Simulation summary

Crystal; Symmetry; System; Method; Remark; Result
the reaction 1/2 Co2(CO)8(g) + 2 O2(g) → Co(s) + 4 CO2(g); -; -; RPBE//rev-vdW-DF2; this method missed its lab check, putting depositions too far uphill; "electronic reaction energy ΔEr -9.58 eV; reaction Gibbs energy at 200 °C with all gaseous species at partial pressures of 1 bar -10.19 eV; reaction Gibbs energy at 300 °C with all gaseous species at partial pressures of 1 bar -10.33 eV; reaction Gibbs energy at 400 °C with all gaseous species at partial pressures of 1 bar -10.47 eV"
zinc-blende BP; F-43m; Ir on B's site, in the growth that favours it most, with chemical potentials relative to the elements of -1.08 eV for Ir and -0.26 eV for B; r2SCAN with HSE06 band edges; "the defect may not keep this charge in a larger cell; not checked against measurements"; energy of formation for net charge -2 with the electron chemical potential at the VBM 8.62 eV
ferroelectric orthorhombic hafnia; -; N–N complex (N_{O}–N_{O}), charge +3, spin 1/2, on the O site with 3 Hf at a mean 2.10 Å and the O site with 4 Hf at a mean 2.18 Å, about C1 symmetry, nucleus: O with 3 Hf at 2.04 to 2.16 Å, 2.62 Å from the atom with the most spin; r2SCAN on HSE06 geometries; "the electron may be partly the host's own; in a test radical the isotropic part was over 25% off the all-electron value"; "a_iso(¹⁷O) -11.2 MHz; A_dip(¹⁷O) (A∥ = A_iso + 2A_dip) -4.52 MHz"
hydroxylated hexagonal La2O3(0001) (10.0 OH/nm²); -; "surface O atom (bonded to H and 2 La; accepting an H bond from O; 0.1 Å below the adsorbate-free surface's top heavy atom) beside reacted SiH2I2 (split into H2ISi (on O) and I (on La)), adsorbed at an areal density of 0.83/nm²"; r2SCAN on r2SCAN+rVV10 geometries; "one of several forms of this termination; the surface is metastable, as it has a lower form; other products may be lower; a little less sure, as it converged slowly"; Bader atomic charge q(O) in the core-hole final state, hole charge counted -0.82 e
vacant C site near the interface of Al2O3 on 4H-SiC(0001); -; 5.9 Å inside 4H-SiC from interface 2, where its C face (000-1) meets Al2O3, site bonded to 4 Si; TASK; "one site in one model; shallow levels aren't counted"; "stable charge state at the VBM of 4H-SiC 2 e; stable charge state at the CBM of 4H-SiC -2 e"
H-terminated Ge(110); -; neutral Ga atom on Ge's site, 1.36 nm² supercell; r2SCAN+rVV10; this method missed its lab check; "surface segregation energy from the 6th atomic layer, negative if favorable 0.28 eV; segregation energy from the 6th to the 2nd atomic layer, negative if favorable 0.09 eV; E(layer 3) − E(layer 6) 0.04 eV; energy change on moving the atom from the sixth to the fourth layer 0.00 eV; surface segregation energy, layer 6 to layer 1, with the H on the top-layer site desorbed as ½ H2 (negative if favorable) 0.12 eV"
the reaction Al(CH3)3F* → Al(CH3)2F* + CH3* on Al/Ru-terminated RuAl(110); -; -; rev-vdW-DF2; -; "Al–C distance in the transition state, breaking bond 2.77 Å; magnitude of the TS imaginary frequency with the slab atoms held fixed 61 cm^-1; net Bader charge of the adsorbate at the transition state -0.53 e; zero-point energy correction to the forward activation energy 0.00 eV"
the reaction CHCN* → CHC* + N* on Al/Cu-terminated θ-CuAl2(101); -; -; harmonic transition-state theory on rev-vdW-DF2; "this method missed its lab check on barriers; the surface itself rearranges"; "log₁₀ of the forward rate constant kf (s⁻¹) at 200 °C 0.8; log₁₀ of the forward rate constant kf (s⁻¹) at 300 °C 2.9; log₁₀ of the forward rate constant kf (s⁻¹) at 400 °C 4.4; common logarithm of the rate constant of the back reaction in s⁻¹ per site, at 300 °C and unit coverages 2.6"